Computed values

gas-phase reaction Si(CH3)3(OCH3) + Si(NH2)(OSiH3)3 → Si(CH3)3(NHSi(OSiH3)3) + CH3OH, second reactant: a molecular model of an amino group on oxide; surface modeled: silicon oxynitride / ωB97M-V//ωB97X-D3(BJ) / κ_Eckart (highest TS, 100 °C) 1 / κ_Eckart (highest TS, 200 °C) 1 / κ_Eckart (highest TS, 300 °C) 1 / κ_Eckart (highest TS, 400 °C) 1
a-InGaZnO4 obtained at a quenching rate of 3 K ps⁻¹, O atom (bonded to 1 In, 1 Ga and 2 Zn; 2.87 Å from the defect) at an O vacancy holding two H (charge +2; as one H on metal and a hydroxyl; the missing O was bonded to 3 In and 1 Zn; nearest metals In at 2.1 Å, In at 2.1 Å, In at 2.6 Å, Zn at 2.7 Å and Ga at 3.2 Å) / HSE06 on r²SCAN geometries (remark: such values missed their lab check; a learned potential made the glass) / ¹⁷O quadrupolar coupling constant C_Q 3.09 MHz
dissociation of adsorbed Al(CH3)Cl2 into adsorbed Al(CH3)Cl and Cl on Mo(110) / rev-vdW-DF2 (remark: this method missed its lab check; no saddle, as the path falls straight to the products; a reactant or product has no intact minimum; further bonds break past the saddle) / peak energy of the proposed reaction pathway with respect to the gaseous reactant -2.45 eV
one Fe atom on free-standing pristine monolayer 1T-HfS2 / RPBE on r²SCAN+rVV10 geometries (remark: not checked against measurements; may not be converged) / activation energy for penetration of the sheet from the site where it lands 2.95 eV
Si-I, point defect Ga_i, charge +1, atom: Ga with 10 Si at 2.49 to 2.78 Å, part of the defect / r²SCAN ΔSCF (remark: such values missed their lab check, which had only other elements; one k-point can split like atoms by about 0.3 eV) / Ga 2p core-level binding energy shift relative to substitutional Ga on the Si site in charge state -1 1.75 eV / Ga 2p initial-state CLS vs. Ga_Si (q = -1) 1.70 eV / Ga 2p XPS shift due to final-state effects (referenced to gallium substituting for silicon in the -1 charge state) 0.05 eV
gaseous GeMe2(OH)2, name: dihydroxydimethylgermane / ωB97M-V without VV10//ωB97X-D3(BJ) / permanent dipole moment (PDM) 0.81 D
amorphous HfO2 surface bearing 6.7 OH groups per nm², reaction O-[C4H12NSi]* + HfI4 → O-HfI3* + [C4H12NSi]I at a full inhibitor layer of bis(dimethylamino)dimethylsilane (bound by SiMe2(NMe2)2 + H* → SiC4H12N* + C2H7N; 1.7 per nm²), less one molecule per cell,, lateral cell area: 1.19 nm² / r²SCAN+rVV10 (remark: not checked against measurements; one patch of a glass that a learned potential made) / transition-state energy relative to the separated reactants 0.16 eV / activation barrier from the adsorbed state 1.48 eV / reaction energy before product desorption, relative to the separated reactants -0.78 eV / reaction energy from the separated reactants to the separated products 0.13 eV
SiH3Cl adsorbed on Si-terminated tetragonal MoSi2(112) precovered with 12.1 O per nm², 1.24 nm² cell / RPBE//rev-vdW-DF2 (remark: the same calculation in rev-vdW-DF2 missed its lab check on clean surfaces; the surface itself rearranges; the layer has a lower arrangement that the search missed; may include a further rebuilding of the surface) / adsorption energy E_ads (negative = bound) 0.08 eV
a vacancy of W in free-standing monolayer 2H-WS2 / hybrid DFT (HSE06) (remark: the spin is unsure; such sites, shapes and spins missed their lab check) / N_↑ − N_↓ (q = -2) 2 μ_B
amorphous SiO2 slab bearing 4.1 OH per square nanometer of surface, band of the O-H stretch of OH bonded to Si (one mode per cell) at the reacting site after the step O-H* + SiH3(NiPr2) → O-SiH3* + HNiPr2, lateral cell size 1.5 nm² / DFT-PBEsol (remark: such values missed their lab check in r2SCAN+rVV10; one small patch, and a learned potential made the glass; the product may have lower forms) / harmonic vibrational frequency 3543 1/cm
Er-substituted wurtzite AlN (25% cation-site substitution), stress-free, Al36Er12N48 SQS supercell, one configuration, monodomain / DFT (LDA) (remark: not checked against measurements) / piezoelectric stress coefficient e33 2.12 C m⁻² / piezoelectric stress coefficient e31 -0.78 C m⁻² / piezoelectric stress coefficient e15 -0.39 C m⁻² / piezoelectric stress constant e31,f of a clamped thin film -1.85 C m⁻²
gaseous CN, name: cyano radical / r²SCAN-D4//ωB97X-D3(BJ) (remark: not checked against measurements) / vertical IE 14.15 eV / E(neutral) − E(anion) with both at the neutral equilibrium geometry 3.77 eV / anion VDE 3.78 eV
gas-phase reaction SiMeCl3 → SiMeCl2 + Cl / a collision-limit estimate on PBE0-D3(BJ) (remark: not checked against measurements) / log10 of the upper limit to the high-pressure-limit rate constant (s⁻¹) at 200 °C -32.7 / log10 of the upper limit to the high-pressure-limit rate constant (s⁻¹) at 300 °C -23.9 / log10 of the upper limit to the high-pressure-limit rate constant (s⁻¹) at 400 °C -17.7
missing Al atom at the 180° domain boundary on (11-20) in wurtzite-phase AlN, armchair IDB with a defect of charge -3 per 107 Å² of wall, coherent flat-wall migration / r²SCAN+rVV10 (remark: not checked against measurements) / ΔE‡ for motion of the undefected domain wall, same area of wall 2.042 eV
Ga,Sc-codoped polar orthorhombic (Pca2_1) ZrO2 with Ga on 3.12% and Sc on 3.12% of the cation sites and compensating vacancies on 1.56% of the O sites, cell and ions relaxed to zero stress, single Zr30GaScO63 SQS cell / DFT (r2SCAN) (remark: not checked against measurements) / Hill bulk modulus, BH 198 GPa / Hill-averaged shear modulus 95 GPa
Be/Si co-doped zinc-blende AlN (12.5% Be and 12.5% Si, as fractions of cation sites), cell and ions relaxed to zero stress, single Al36Be6Si6N48 SQS cell / DFT (r2SCAN) (remark: not checked against measurements) / relative energy (wurtzite phase = 0) 5.3 meV per formula unit
third transition state in the aqueous cleavage of the Si-N bond of Si(NHSiH3)2(NH2)-NH2 (a cluster model of silicon nitride) by acid hydrolysis with H3O⁺, 3 further explicit waters, etchant at 1 mol/L, associative path; at this point: 2 H transfers / ωB97M-V/SMD//B3LYP-D4 / Wiberg bond order between the central Si and the leaving N 0.70 / q_IAO(central Si) 1.72 e / IAO charge on the leaving N -0.98 e
2H-WSe2 (P63/mmc) with P on 6.25% of the Se sites (2.0×10²¹ cm⁻³), bulk layered crystal, periodic array of neutral dopants, at the undoped r2SCAN+rVV10 lattice / r²SCAN on r²SCAN+rVV10 geometries (remark: the same calculation in HSE06 missed its lab check) / change in conductivity effective mass on including SOC (pristine host, rigid-band model, same hole density) 9 %
reaction Sc(acac)3* → Sc(acac)2* + acac* on Sc/Si-terminated ScSi(010) (axes c < a < b), acac: acetylacetonate / rev-vdW-DF2 (remark: the program warned about an electronic state) / d(Sc–O) at the transition state for the bond being cleaved 3.80 angstrom / TS imaginary mode frequency with a frozen slab (absolute value) 10 1/cm / total net Bader charge of the adsorbed species in the TS geometry -2.43 e / ZPE difference between transition state and initial state -0.05 eV
zincblende Ge0.5Si0.5 (F-43m), point defect B_Si, ordered host, 1×10²⁰ defects per cm³ in charge state -1, excluding free-carrier scattering / PBEsol (partly with r²SCAN force constants) + T-matrix and Boltzmann transport (remark: the same calculation in r2SCAN missed its lab check on dopants that give free carriers; the real, disordered material conducts heat much less well) / mean phonon-defect scattering rate at 0.5 THz (mass perturbation only) 0.00067 ns⁻¹ / mean phonon-defect scattering rate at 1 THz (mass perturbation only) 0.011 ns⁻¹ / mean phonon-defect scattering rate at 1.5 THz (mass perturbation only) 0.064 ns⁻¹ / mean phonon-defect scattering rate at 2 THz (mass perturbation only) 0.30 ns⁻¹ / mean phonon-defect scattering rate at 3 THz (mass perturbation only) 3.6 ns⁻¹ / mean phonon-defect scattering rate at 4 THz (mass perturbation only) 3.7 ns⁻¹
pair of neutral Sb and Tl atoms in vacuum, lowest-lying state found, unrestricted orbitals / scalar-relativistic ωB97M-V (remark: unlike r2SCAN's) / excess of α over β electrons at an interatomic distance of 0.5 Å 2
bare α-MoO3(010), ligand transfer O* + SO2Cl2 → O-SO2Cl* + Cl*, which hands Cl to a top Mo atom (originally bonded to 6 O), 1.29 nm² cell / rev-vdW-DF2//r²SCAN+rVV10 (remark: not checked against measurements; the slab may be too thin) / adsorption energy E_ads prior to reaction, with negative values for exothermic adsorption -0.27 eV / reaction energy relative to the separated reactants 0.58 eV
α-Ge, Vac_Ge–O_i complex, lowest-energy configuration for each charge state / hybrid DFT (HSE06) / change in defect formation energy at -1.5% volumetric strain under hydrostatic deformation, charge state -2, Fermi level at the VBM -64 meV / change in defect formation energy at +1.5% volumetric strain under hydrostatic deformation, charge state -2, Fermi level at the VBM 50 meV / ΔEf at -2% biaxial strain in the (001) plane, lowest-energy defect orientation, q = -2, EF = E_VBM -564 meV / ΔEf at +2% biaxial strain in the (001) plane, lowest-energy defect orientation, q = -2, EF = E_VBM -411 meV / change in defect formation energy at -1% strain under uniaxial stress along [110] for charge state -2, most favorable orientation, Fermi level at the VBM -292 meV / change in defect formation energy at +1% strain under uniaxial stress along [110] for charge state -2, most favorable orientation, Fermi level at the VBM -95 meV
non-defect Si-O bond near the interface of a-InGaZnO4 covered by a-SiO2, 0.1 Å into the amorphous InGaZnO4 from interface 2, total charge 0, reaction: Si-O + H2O → Si-OH + H-O / HISS + transition-state theory with a kT/h prefactor (remark: one path at one site in one model; the products have a lower arrangement; not checked against measurements) / common logarithm of the zero-point-corrected back-reaction rate in s⁻¹ at 125 °C -1.4 / common logarithm of the zero-point-corrected back-reaction rate in s⁻¹ at 400 °C 4.7
an isolated pair of neutral Zr and Ag atoms, lowest electronic state found, classical scattering by the repulsive part of the potential, by centre-of-mass energy / scalar-relativistic PBE0 (remark: not checked against measurements) / momentum-transfer cross section at 100 eV 4.79 Å² / momentum-transfer cross section at 300 eV 3.09 Å² / momentum-transfer cross section at 1000 eV 1.79 Å² / momentum-transfer cross section at 3000 eV 0.955 Å²
free-standing α-Ga2O3(11-20) slab (corundum, R-3c) with 7 cation layers, indices in the a, b, c = 5.0, 5.0, 13.4 Å setting, adsorbate-free / one-shot HSE06 on r²SCAN+rVV10 orbitals and geometries (remark: not checked against measurements; the k-mesh can miss a band edge) / ionization energy averaged over both surfaces 8.27 eV / electron affinity averaged over both surfaces 4.68 eV / calculated electronic band gap (counting any surface states) 3.6 eV
β-Ga2O3 (C2/m) with Br on 5.56% of the O sites (3.2×10²¹ cm⁻³), periodic array of neutral dopants, site beside 3 Ga (1 of them tetrahedral), at the undoped r2SCAN lattice, no spin-orbit coupling / TASK on r²SCAN geometries (remark: the same calculation in HSE06 missed its lab check; forms that distort the whole host were lower) / calculated energy gap change of the dopant-free host with an equal number of excess electrons in a homogeneous neutralizing background -0.112 eV / absorption-edge upshift ΔE (undoped host + jellium, same electron concentration n) 1.733 eV / optical effective mass for the same electron doping modelled by a uniform neutralising background instead of dopants 0.593 m₀ / bare plasma energy of the jellium-doped host at the same electron density 2.72 eV
AlH2(CH3O) adsorbed on the (110) facet of Al3Ta with Al as the terminating layer / r²SCAN+rVV10//rev-vdW-DF2 (remark: the same calculation in rev-vdW-DF2 missed its lab check on binding energies) / Gibbs free energy change on adsorption (harmonic) at 200 °C and 10 Pa -1.42 eV / Gibbs free energy change on adsorption (harmonic) at 300 °C and 10 Pa -1.15 eV / Gibbs free energy change on adsorption (harmonic) at 400 °C and 10 Pa -0.88 eV
NO adsorption complex on clean W(110), coverage 0.88 × 10¹⁴ cm⁻², molecular state / RPBE (remark: the same calculation in r2SCAN+rVV10 missed its lab check; at best metastable, as a reacted form is lower in r2SCAN+rVV10) / adsorption energy (negative if bound) -3.07 eV
dissociative ionization of gaseous AlI by electron impact to give Al + I⁺ + 2 e⁻ / B2GP-PLYP-D3(BJ)//ωB97X-D3(BJ) (remark: not checked against measurements) / thermochemical threshold at 0 K 13.97 eV
WOF4 + AsH3 dissociation channel of the isolated WOF4(AsH3) molecule / B2GP-PLYP-D3(BJ)//ωB97X-D3(BJ) (remark: not checked against measurements) / BDE(0 K) 0.49 eV
Si2N2O (Cmc21), Cu on Si's site, charge 0, spin 3/2, about C1 symmetry, nucleus: Si with 1 O at 1.61 Å and 3 N at 1.71 to 1.77 Å, 3.16 Å from the atom with the most spin / DD-PBE0 on HSE06 geometries (remark: the isotropic part lacks core polarization) / ²⁹Si isotropic hf coupling (Axx + Ayy + Azz)/3 8.87 MHz / A_dip(²⁹Si) (A∥ = A_iso + 2A_dip) -0.36 MHz